Computed values

LaCoRuGe₂ (I4̄m2) / r2SCAN / net moment 0.00 μB per atom